| formula | symmetry | theory | result |
|---|---|---|---|
| tetragonal Sc4BiTe3 | No. 139 | PET-OMat-S (machine-learned potential) | G_VRH 25.65 GPa; E_Hill 67.50 GPa; stiffness matrix element C11 142.7 GPa; stiffness matrix element C12 20.16 GPa; stiffness matrix element C13 20.44 GPa; stiffness matrix element C33 141.8 GPa |
| La8As2PNS3 | C2/m | PET-OMat-S (machine-learned potential) | G_VRH 38.19 GPa; E_Hill 95.90 GPa; maximum zone-centre vibrational frequency of the computational cell 272.3 cm^-1; ΔE_mix vs. R-3m La8P3NS3 and R-3m La8As3NS3 1.702 meV/atom; isotropic Poisson ratio (VRH) 0.256; longitudinal wave speed c_L in a polycrystal 4.572 km s⁻¹ |
| trigonal ordered Mg0.5Zn0.5Se | No. 156 | PET-OMat-S+D3(BJ) (machine-learned potential) | G_VRH 18.84 GPa; E_Hill 50.73 GPa; stiffness matrix element C11 82.91 GPa; stiffness matrix element C12 44.32 GPa; stiffness matrix element C13 35.65 GPa; stiffness matrix element C33 97.83 GPa |
| tetragonal Zr2TaSi2 | No. 127 | DFT-HSE06 | G_VRH 121.8 GPa; E_Hill 295.2 GPa; stiffness matrix element C11 352.9 GPa; stiffness matrix element C12 84.00 GPa; stiffness matrix element C13 105.8 GPa; stiffness matrix element C33 251.0 GPa |
| rhombohedral Cr2GaN | No. 160 | PET-OMat-S (machine-learned potential) | G_VRH 79.28 GPa; E_Hill 202.4 GPa; stiffness matrix element C11 228.9 GPa; stiffness matrix element C12 84.35 GPa; stiffness matrix element C13 117.5 GPa; stiffness matrix element C33 278.5 GPa |
| Sb2ScBiSe3Te3 | Pm | PET-OMAD-S+D3(BJ) (machine-learned potential) | G_VRH 24.37 GPa; E_Hill 62.10 GPa; maximum zone-centre vibrational frequency of the computational cell 241.2 cm^-1; ΔE_mix vs. R3m Sb2Sc2Se3Te3 and R3m Sb2Bi2Se3Te3 10.52 meV/atom; isotropic Poisson ratio (VRH) 0.274 |
| monoclinic Ga2B3P5 | No. 8 | PET-OMat-S (machine-learned potential) | G_VRH 83.38 GPa; E_Hill 201.3 GPa; maximum zone-centre vibrational frequency of the computational cell 708.9 cm^-1; isotropic Poisson ratio (VRH) 0.207; Vickers hardness H_V from an empirical formula 12.59 GPa; longitudinal wave speed c_L in a polycrystal 7.880 km s⁻¹ |
| tetragonal BSi2P | No. 122 | SevenNet-l3i5 (machine-learned potential) | G_VRH 46.45 GPa; E_Hill 120.4 GPa; stiffness matrix element C11 146.6 GPa; stiffness matrix element C12 76.69 GPa; stiffness matrix element C13 75.26 GPa; stiffness matrix element C33 138.9 GPa |
| tetragonal Ir2CuZn | No. 99 | PET-OMAD-S (machine-learned potential) | G_VRH 115.3 GPa; E_Hill 291.4 GPa; stiffness matrix element C11 433.0 GPa; stiffness matrix element C12 101.6 GPa; stiffness matrix element C13 149.5 GPa; stiffness matrix element C33 237.7 GPa |
| hexagonal ordered SrAuP0.5As0.5 | No. 187 | MACE-MPA-0 (machine-learned potential) | G_VRH 31.79 GPa; E_Hill 80.25 GPa; stiffness matrix element C11 119.4 GPa; stiffness matrix element C12 45.80 GPa; stiffness matrix element C13 29.77 GPa; stiffness matrix element C33 74.93 GPa |
| orthorhombic Cd6Te5Se | No. 23 | MACE-MPA-0 (machine-learned potential) | G_VRH 16.54 GPa; E_Hill 43.89 GPa; maximum zone-centre vibrational frequency of the computational cell 154.9 cm^-1; ΔE_mix vs. P3121 CdTe and P3121 CdSe 8.835 meV/atom; isotropic Poisson ratio (VRH) 0.327; longitudinal wave speed c_L in a polycrystal 3.231 km s⁻¹ |
| trigonal ScAgSe2 | No. 164 | PET-MAD-S 1.6+D3(BJ) (machine-learned potential) | G_VRH 24.64 GPa; E_Hill 66.21 GPa; stiffness matrix element C11 116.4 GPa; stiffness matrix element C12 50.40 GPa; stiffness matrix element C13 46.99 GPa; stiffness matrix element C33 113.5 GPa |
| triclinic ZnCu2Al2Te6 | No. 1 | PET-OMat-S (machine-learned potential) | G_VRH 11.00 GPa; E_Hill 29.47 GPa; maximum zone-centre vibrational frequency of the computational cell 302.3 cm^-1; ΔE_mix vs. R3 Zn3Al2Te6 and R3 Cu3Al2Te6 9.997 meV/atom; isotropic Poisson ratio (VRH) 0.340; longitudinal wave speed c_L in a polycrystal 2.949 km s⁻¹ |
| tetragonal ordered MgSe0.5Te0.5 | No. 122 | DFT-PBEsol | G_VRH 13.21 GPa; E_Hill 35.85 GPa; stiffness matrix element C11 52.07 GPa; stiffness matrix element C12 36.86 GPa; stiffness matrix element C13 36.89 GPa; stiffness matrix element C33 51.73 GPa |
| tetragonal ScZrRuIn | No. 99 | DFT-PBEsol | G_VRH 59.97 GPa; E_Hill 153.5 GPa; stiffness matrix element C11 232.0 GPa; stiffness matrix element C12 56.11 GPa; stiffness matrix element C13 91.19 GPa; stiffness matrix element C33 130.2 GPa |
| rhombohedral PtAuAg2 | No. 166 | EAM (force field) | G_VRH 41.77 GPa; E_Hill 115.0 GPa; stiffness matrix element C11 260.2 GPa; stiffness matrix element C12 148.8 GPa; stiffness matrix element C13 107.5 GPa; stiffness matrix element C33 189.8 GPa |